First-principles data

Experimentally, Ca2MgSi2O7 (P-421m) has a formation enthalpy of -3863 kJ/mol (akermanite, 298 K). According to rVV10, Ca2MgSi2O7 [P-421m] has a formation energy of -3.13 eV per atom.

According to r2SCAN+D4, Ta5Ge3 [I4/mcm] has a formation energy of -0.43 eV per atom.